Computed values

With r²SCAN and r²SCAN+rVV10, we obtain for InSbSe (space group Cm, monoclinic) (remark: signs depend on the cell's orientation) a r33 (ionic) of -1.35 pm/V, a r11 (ionic) of -3.20 pm/V, a r13 (ionic) of -1.29 pm/V, a r31 (ionic) of -1.66 pm/V, a r51 (ionic) of -0.92 pm/V and a r53 (ionic) of -0.56 pm/V. Calculations on Hg3Se2Cl2 (space group I213, cubic) with r²SCAN and r²SCAN+rVV10 (remark: signs depend on the cell's orientation) yield a r41 (ionic) of 2.24 pm/V.